{"formula": "low-cristobalite SiO2(101) (single-silanol coverage: 4.9 nm⁻²)", "case": "gain peak (mostly the O-H stretch of weakly hydrogen-bonded OH bonded to Si; the 2nd highest in wavenumber of 3 such) in the infrared difference spectrum (after less before, reacting groups only, field normal to the surface, 20 cm-1 line width) of the step O-H* + HfCp2Cl2 → O-Hf(C5H5)2Cl* + HCl, 1.6 nm² supercell", "xc": "r²SCAN+rVV10", "remark": "not checked against measurements; the product may have lower forms", "IR intensity increase ΔI per cell, as one line of the same peak height [km/mol]": 13}
{"formula": "β-Si3N4(0001) with 6.0 NH2 and 6.0 NH per nm²", "case": "gain peak (mostly the bend of NH bonded to two B and Si) in the infrared difference spectrum (after less before, reacting groups only, field normal to the surface, 20 cm-1 line width) of the step N-H* + B2H6 → N-B2H5* + H2, 1.5 nm² cell", "xc": "r²SCAN+rVV10", "remark": "not checked against measurements; the product may have lower forms", "IR intensity increase ΔI per cell, as one line of the same peak height [km/mol]": 37}
{"formula": "otherwise H-passivated (110) surface of Si", "case": "gain peak (mostly the symmetric Ge-H stretch of GeH3 bonded to Ge) in the infrared difference spectrum (after less before, reacting groups only, field normal to the surface, 20 cm-1 line width) of the step Ge2H6(g) → GeH3* + GeH3* (at two bonded surface atoms (bare Si and bare Ge)), 1.3 nm² supercell", "xc": "r²SCAN+rVV10", "remark": "not checked against measurements; the product may have lower forms", "IR intensity increase ΔI per cell, as one line of the same peak height [km/mol]": 67}
{"formula": "bare Ge(100), with buckled dimers (p(2×2))", "case": "gain peak (mostly the antisymmetric deformation of CH3 bonded to Si) in the infrared difference spectrum (after less before, reacting groups only, field normal to the surface, 20 cm-1 line width) of the step SiMe3(NMe2) → SiMe3* + NMe2*, 1.3 nm² cell", "xc": "r²SCAN+rVV10", "remark": "not checked against measurements; the product may have lower forms", "IR intensity increase ΔI per cell, as one line of the same peak height [km/mol]": 5.3}